First-principles data

r²SCAN predicts that Ba2Fe2OSe2F2 (I4/mmm) has an elastic constant C13 of 48.03 GPa, an elastic constant C33 of 82.37 GPa, an elastic constant C44 of 41.14 GPa, a largest spin moment on one atom of 3.468 μB, a Poisson's ratio (Hill average) of 0.284 and a longitudinal speed of sound in a polycrystal of 4.537 km/s.

PBEsol gives SrCaO<sub>2</sub> (P-3m1) an elastic constant C13 of 32.92 GPa, an elastic constant C33 of 271.9 GPa, an elastic constant C44 of 36.55 GPa, a Poisson's ratio (Hill average) of 0.276, a longitudinal speed of sound in a polycrystal of 6.164 km/s and a transverse speed of sound in a polycrystal of 3.428 km/s.

HSE06 gives HfRuGe (P-6m2) an elastic constant C13 of 86.36 GPa, an elastic constant C33 of 297.0 GPa, an elastic constant C44 of 58.39 GPa, a Poisson's ratio (Hill average) of 0.371, a longitudinal speed of sound in a polycrystal of 4.725 km/s and a transverse speed of sound in a polycrystal of 2.142 km/s.

r²SCAN gives Mg<sub>3</sub>Co<sub>4</sub>Ga (P4/mmm) (remark: doubtful: it relaxed to a cell whose proportions differ from the given one's by over 8%) an elastic constant C13 of 69.60 GPa, an elastic constant C33 of 146.6 GPa, an elastic constant C44 of 97.07 GPa, a largest spin moment on one atom of 1.605 μB, a Poisson's ratio (Hill average) of 0.197 and a longitudinal speed of sound in a polycrystal of 5.722 km/s.

PBEsol predicts that Ca<sub>4</sub>P<sub>2</sub>HBr (R-3m) has an elastic constant C13 of 22.85 GPa, an elastic constant C33 of 33.96 GPa, an elastic constant C44 of 24.72 GPa, a Poisson's ratio (Hill average) of 0.247, a longitudinal speed of sound in a polycrystal of 4.808 km/s and a transverse speed of sound in a polycrystal of 2.787 km/s.

PBEsol gives Ti<sub>4</sub>CoPt (P4/mmm) an elastic constant C13 of 139.7 GPa, an elastic constant C33 of 207.7 GPa, an elastic constant C44 of 85.33 GPa, a largest spin moment on one atom of 0.511 μB, a Poisson's ratio (Hill average) of 0.326 and a longitudinal speed of sound in a polycrystal of 5.494 km/s.

PBEsol predicts that Ca<sub>2</sub>MgS<sub>3</sub> (P-3m1) has an elastic constant C13 of 41.06 GPa, an elastic constant C33 of 118.7 GPa, an elastic constant C44 of 47.89 GPa, a Poisson's ratio (Hill average) of 0.236, a longitudinal speed of sound in a polycrystal of 6.765 km/s and a transverse speed of sound in a polycrystal of 3.976 km/s.

HSE06 predicts that Ir<sub>2</sub>PtPd (P4/mmm) has an elastic constant C13 of 242.7 GPa, an elastic constant C33 of 430.4 GPa, an elastic constant C44 of 194.6 GPa, a Poisson's ratio (Hill average) of 0.294, a longitudinal speed of sound in a polycrystal of 5.027 km/s and a transverse speed of sound in a polycrystal of 2.717 km/s.

LDA gives ZnAt2 (I-42d) (remark: doubtful: it relaxed to a cell whose proportions differ from the given one's by over 8%) an elastic constant C13 of 14.12 GPa, an elastic constant C33 of 25.33 GPa, an elastic constant C44 of 14.26 GPa, a Poisson's ratio (Hill average) of 0.260, a longitudinal speed of sound in a polycrystal of 1.915 km/s and a transverse speed of sound in a polycrystal of 1.091 km/s.

PBEsol predicts that CoAu<sub>2</sub>In<sub>2</sub> (P3m1) has an elastic constant C13 of 79.44 GPa, an elastic constant C33 of 184.6 GPa, an elastic constant C44 of 37.99 GPa, a largest spin moment on one atom of 0.992 μB, a Poisson's ratio (Hill average) of 0.380 and a longitudinal speed of sound in a polycrystal of 3.561 km/s.

PBEsol predicts that TiSe (titanium monoselenide) (P-6m2) has an elastic constant C13 of 90.33 GPa, an elastic constant C33 of 286.6 GPa, an elastic constant C44 of 135.6 GPa, a Poisson's ratio (Hill average) of 0.216, a longitudinal speed of sound in a polycrystal of 6.270 km/s and a transverse speed of sound in a polycrystal of 3.772 km/s.

PBEsol gives ZnSiO<sub>3</sub> (zinc metasilicate) (R3c) an elastic constant C13 of 123.0 GPa, an elastic constant C33 of 383.8 GPa, an elastic constant C44 of 127.6 GPa, a Poisson's ratio (Hill average) of 0.255, a longitudinal speed of sound in a polycrystal of 8.930 km/s and a transverse speed of sound in a polycrystal of 5.124 km/s.

r²SCAN gives Nb<sub>2</sub>Rh<sub>2</sub>InSb (I-42d) an elastic constant C13 of 124.6 GPa, an elastic constant C33 of 251.6 GPa, an elastic constant C44 of 69.24 GPa, a Poisson's ratio (Hill average) of 0.322, a longitudinal speed of sound in a polycrystal of 5.371 km/s and a transverse speed of sound in a polycrystal of 2.750 km/s.

r²SCAN predicts that PtTiGeSi (P4mm) has an elastic constant C13 of 118.5 GPa, an elastic constant C33 of 303.6 GPa, an elastic constant C44 of 68.88 GPa and a Poisson's ratio (Hill average) of 0.333.

PBEsol predicts that LaYAsSb (R3m) has an elastic constant C13 of 52.39 GPa, an elastic constant C33 of 103.3 GPa, an elastic constant C44 of 57.58 GPa, a Poisson's ratio (Hill average) of 0.262, a longitudinal speed of sound in a polycrystal of 4.394 km/s and a transverse speed of sound in a polycrystal of 2.494 km/s.

r²SCAN gives BAl3P3As (P3m1) an elastic constant C13 of 45.06 GPa, an elastic constant C33 of 234.2 GPa, an elastic constant C44 of 43.44 GPa, a Poisson's ratio (Hill average) of 0.264, a Vickers hardness (empirical estimate) of 7.898 GPa and a longitudinal speed of sound in a polycrystal of 7.561 km/s.

r²SCAN predicts that Sn<sub>2</sub>HfO<sub>4</sub> (P4<sub>2</sub>/mbc) has an elastic constant C13 of 33.19 GPa, an elastic constant C33 of 182.0 GPa, an elastic constant C44 of 26.33 GPa and a Poisson's ratio (Hill average) of 0.356.

rVV10 gives Rn (P6<sub>3</sub>/mmc) an elastic constant C13 of 3.48 GPa, an elastic constant C33 of 13.37 GPa, an elastic constant C44 of 2.81 GPa and a Poisson's ratio (Hill average) of 0.291.

PBEsol gives Y<sub>2</sub>InGaC<sub>2</sub>O<sub>2</sub> (P3m1) an elastic constant C13 of 91.38 GPa, an elastic constant C33 of 235.4 GPa, an elastic constant C44 of 65.48 GPa, a Poisson's ratio (Hill average) of 0.269, a longitudinal speed of sound in a polycrystal of 6.449 km/s and a transverse speed of sound in a polycrystal of 3.627 km/s.

r²SCAN+D3(BJ) gives 1T-palladium disulfide an elastic constant C13 of 32.28 GPa, an elastic constant C33 of 32.26 GPa, an elastic constant C44 of 32.17 GPa and a Poisson's ratio (Hill average) of 0.230.

PBEsol predicts that Sr<sub>2</sub>PdH<sub>4</sub> (I4/mmm) has an elastic constant C13 of 23.87 GPa, an elastic constant C33 of 77.30 GPa, an elastic constant C44 of 15.83 GPa, a Poisson's ratio (Hill average) of 0.274, a longitudinal speed of sound in a polycrystal of 3.913 km/s and a transverse speed of sound in a polycrystal of 2.184 km/s.

PBEsol predicts that CaCu<sub>2</sub>Al (R-3m) has an elastic constant C13 of 19.95 GPa, an elastic constant C33 of 80.21 GPa, an elastic constant C44 of 18.34 GPa, a Poisson's ratio (Hill average) of 0.262, a longitudinal speed of sound in a polycrystal of 5.001 km/s and a transverse speed of sound in a polycrystal of 2.842 km/s.

r²SCAN+D3(BJ) predicts that Bi<sub>2</sub>S<sub>2</sub>Se (R3m) has an elastic constant C13 of 19.10 GPa, an elastic constant C33 of 36.33 GPa, an elastic constant C44 of 17.50 GPa and a Poisson's ratio (Hill average) of 0.246.

BEEF-vdW gives Sr<sub>2</sub>PbO<sub>4</sub> (strontium orthoplumbate) (I4/mmm) an elastic constant C13 of 58.51 GPa, an elastic constant C33 of 186.2 GPa, an elastic constant C44 of 46.61 GPa, a Poisson's ratio (Hill average) of 0.267, a longitudinal speed of sound in a polycrystal of 4.968 km/s and a transverse speed of sound in a polycrystal of 2.800 km/s.

HSE06 gives TaAg (P4/mmm) an elastic constant C13 of 124.2 GPa, an elastic constant C33 of 227.3 GPa, an elastic constant C44 of 97.59 GPa, a Poisson's ratio (Hill average) of 0.355, a longitudinal speed of sound in a polycrystal of 4.116 km/s and a transverse speed of sound in a polycrystal of 1.949 km/s.

PBEsol gives Ag2AuAl (P4/mmm) an elastic constant C13 of 118.1 GPa, an elastic constant C33 of 138.8 GPa, an elastic constant C44 of 45.79 GPa, a Poisson's ratio (Hill average) of 0.386, a longitudinal speed of sound in a polycrystal of 3.894 km/s and a transverse speed of sound in a polycrystal of 1.678 km/s.

PBEsol predicts that Rb<sub>2</sub>CaBr<sub>4</sub> (I4/mmm) has an elastic constant C13 of 8.06 GPa, an elastic constant C33 of 32.93 GPa, an elastic constant C44 of 4.39 GPa, a Poisson's ratio (Hill average) of 0.309, a longitudinal speed of sound in a polycrystal of 2.822 km/s and a transverse speed of sound in a polycrystal of 1.485 km/s.

PBEsol predicts that AuAlGeSe<sub>4</sub> (I-4) (on the lattice of AuAlSiSe4) has an elastic constant C13 of 39.14 GPa, an elastic constant C33 of 67.13 GPa, an elastic constant C44 of 28.44 GPa, a Poisson's ratio (Hill average) of 0.301, a longitudinal speed of sound in a polycrystal of 3.481 km/s and a transverse speed of sound in a polycrystal of 1.857 km/s.

r²SCAN predicts that Cs<sub>2</sub>LuScSe<sub>4</sub> (R-3m) has an elastic constant C13 of 22.82 GPa, an elastic constant C33 of 86.11 GPa, an elastic constant C44 of 25.19 GPa, a Poisson's ratio (Hill average) of 0.243, a longitudinal speed of sound in a polycrystal of 3.688 km/s and a transverse speed of sound in a polycrystal of 2.148 km/s.

HSE06 gives Rb<sub>4</sub>CdAs<sub>2</sub> (R-3m) (on the lattice of K4CdAs2) an elastic constant C13 of 12.84 GPa, an elastic constant C33 of 44.17 GPa, an elastic constant C44 of 4.76 GPa, a Poisson's ratio (Hill average) of 0.345, a longitudinal speed of sound in a polycrystal of 2.948 km/s and a transverse speed of sound in a polycrystal of 1.434 km/s.

HISS predicts that Hf4N2O5 (I4cm) has an elastic constant C13 of 133.4 GPa, an elastic constant C33 of 478.2 GPa, an elastic constant C44 of 109.9 GPa, a Poisson's ratio (Hill average) of 0.275, a longitudinal speed of sound in a polycrystal of 6.370 km/s and a transverse speed of sound in a polycrystal of 3.551 km/s.

HSE06 predicts that AuScO<sub>2</sub> (R-3m) (on the lattice of AgScO2) has an elastic constant C13 of 96.12 GPa, an elastic constant C33 of 366.1 GPa, an elastic constant C44 of 26.27 GPa, a Poisson's ratio (Hill average) of 0.337, a longitudinal speed of sound in a polycrystal of 5.096 km/s and a transverse speed of sound in a polycrystal of 2.527 km/s.